crystal & space group & method & result \\
\hline
HfTe3 & P21/m & r2SCAN+D3(BJ) & average distance from Hf to its 8 nearest neighbors 2.994 Å \\
HfTiTe6 & Pm & r2SCAN+D3(BJ) & average distance from Hf to its 8 nearest neighbors 2.989 Å; average distance from Ti to its 8 nearest neighbors 2.920 Å \\
HfS$_{3}$ (hafnium trisulphide) & P2$_{1}$/m & r2SCAN+D3(BJ) & average distance from Hf to its 8 nearest neighbors 2.617 Å \\
HfTi2Fe6Sn3 & Immm & DFT (r2SCAN) & average distance from Hf to its 8 nearest neighbors 2.649 Å \\
Hf$_{2}$ZrRu$_{3}$Fe$_{3}$Si$_{3}$ & Imm2 & hybrid DFT (HSE06) & average distance from Hf to its 8 nearest neighbors 2.607 Å \\
HfV$_{2}$Pd$_{2}$ & Cmcm & DFT (r2SCAN) & average distance from Hf to its 8 nearest neighbors 2.695 Å \\